With r2SCAN+rVV10, we obtain for Ag$_{3}$TaTe$_{4}$ (space group P$\bar{4}$3m) (at 600 kelvin) a 50% quantile of the κ$_{L}$-weighted phonon frequency distribution for a 100 nm grain size of 21 cm-1 and a 90% quantile of the κ$_{L}$-weighted phonon frequency distribution for a 100 nm grain size of 44 cm-1. With r2SCAN meta-GGA, we obtain for Ba5Ir2O9 (space group P321) (at 600 K) a 50% quantile of the κ$_{L}$-weighted phonon frequency distribution for a 100 nm grain size of 42 cm-1 and a 90% quantile of the κ$_{L}$-weighted phonon frequency distribution for a 100 nm grain size of 160 cm-1. Calculations on SrLu$_{2}$O$_{4}$ (strontium lutetium oxide) (space group Fd$\bar{3}$m) (at 300 kelvin) with r2SCAN meta-GGA yield a 50% quantile of the κ$_{L}$-weighted phonon frequency distribution for a 100 nm grain size of 62 cm-1 and a 90% quantile of the κ$_{L}$-weighted phonon frequency distribution for a 100 nm grain size of 174 cm-1. Calculations on BaO (space group P63/mmc) (at 300 K) with r2SCAN meta-GGA yield a 50% quantile of the κ$_{L}$-weighted phonon frequency distribution for a 100 nm grain size of 77 cm-1 and a 90% quantile of the κ$_{L}$-weighted phonon frequency distribution for a 100 nm grain size of 320 cm-1. With r2SCAN meta-GGA, we obtain for ordered CuIn$_{0.5}$Al$_{0.5}$SeS (space group P1) (at 300 kelvin) a 50% quantile of the κ$_{L}$-weighted phonon frequency distribution for a 100 nm grain size of 42 cm-1 and a 90% quantile of the κ$_{L}$-weighted phonon frequency distribution for a 100 nm grain size of 69 cm-1. Calculations on EuCuTeO6 (space group P-31c) (at 600 K) with r2SCAN meta-GGA yield a 50% quantile of the κ$_{L}$-weighted phonon frequency distribution for a 100 nm grain size of 80 cm-1 and a 90% quantile of the κ$_{L}$-weighted phonon frequency distribution for a 100 nm grain size of 263 cm-1. Calculations on ordered Cd$_{0.25}$Zn$_{0.75}$S (space group P$\bar{4}$3m) (at 300 kelvin) with r2SCAN meta-GGA yield a 50% quantile of the κ$_{L}$-weighted phonon frequency distribution for a 100 nm grain size of 58 cm-1 and a 90% quantile of the κ$_{L}$-weighted phonon frequency distribution for a 100 nm grain size of 138 cm-1. Calculations on Ba$_{5}$Bi$_{2}$O$_{10}$ (space group Cc) (at 300 kelvin) with r2SCAN meta-GGA yield a 50% quantile of the κ$_{L}$-weighted phonon frequency distribution for a 100 nm grain size of 34 cm-1 and a 90% quantile of the κ$_{L}$-weighted phonon frequency distribution for a 100 nm grain size of 379 cm-1. With r2SCAN meta-GGA, we obtain for Fe(IO3)3 (space group P63) (at 600 K) a 50% quantile of the κ$_{L}$-weighted phonon frequency distribution for a 100 nm grain size of 35 cm-1 and a 90% quantile of the κ$_{L}$-weighted phonon frequency distribution for a 100 nm grain size of 157 cm-1. Calculations on MnTeSe$_{4}$ (space group C2/m) (at 600 kelvin) with r2SCAN+rVV10 yield a 50% quantile of the κ$_{L}$-weighted phonon frequency distribution for a 100 nm grain size of 54 cm-1 and a 90% quantile of the κ$_{L}$-weighted phonon frequency distribution for a 100 nm grain size of 121 cm-1. With r2SCAN meta-GGA, we obtain for CaSnRuO6 (space group P-31c) (at 600 K) a 50% quantile of the κ$_{L}$-weighted phonon frequency distribution for a 100 nm grain size of 61 cm-1 and a 90% quantile of the κ$_{L}$-weighted phonon frequency distribution for a 100 nm grain size of 182 cm-1. Calculations on SrAgAs (space group P$\bar{6}$2m) (at 300 kelvin) with r2SCAN meta-GGA yield a 50% quantile of the κ$_{L}$-weighted phonon frequency distribution for a 100 nm grain size of 46 cm-1 and a 90% quantile of the κ$_{L}$-weighted phonon frequency distribution for a 100 nm grain size of 141 cm-1. Calculations on K2CdAu4S4 (space group Ibam) (at 300 K) with r2SCAN meta-GGA yield a 50% quantile of the κ$_{L}$-weighted phonon frequency distribution for a 100 nm grain size of 21 cm-1 and a 90% quantile of the κ$_{L}$-weighted phonon frequency distribution for a 100 nm grain size of 83 cm-1. Calculations on AgCd$_{2}$GaS$_{4}$ (space group Pmn2$_{1}$) (at 300 kelvin) with r2SCAN meta-GGA yield a 50% quantile of the κ$_{L}$-weighted phonon frequency distribution for a 100 nm grain size of 33 cm-1 and a 90% quantile of the κ$_{L}$-weighted phonon frequency distribution for a 100 nm grain size of 90 cm-1. With r2SCAN meta-GGA, we obtain for Mg$_{3}$(BO$_{3}$)F$_{3}$ (space group P6$_{3}$/m) (at 600 kelvin) a 50% quantile of the κ$_{L}$-weighted phonon frequency distribution for a 100 nm grain size of 145 cm-1 and a 90% quantile of the κ$_{L}$-weighted phonon frequency distribution for a 100 nm grain size of 330 cm-1. Calculations on Sr$_{2}$MnAsO$_{6}$ (space group I4/m) (at 600 kelvin) with r2SCAN+U yield a 50% quantile of the κ$_{L}$-weighted phonon frequency distribution for a 100 nm grain size of 97 cm-1 and a 90% quantile of the κ$_{L}$-weighted phonon frequency distribution for a 100 nm grain size of 345 cm-1.